{"compound": "Mg3 O5 Se1", "space_group": "R3̄m", "method": "r²SCAN+rVV10", "ΔE_f [eV per atom]": -2.02}
{"compound": "C1 Ti3", "space_group": "P6₃/mmc", "method": "DFT (r2SCAN)", "ΔE_f [eV per atom]": -0.50}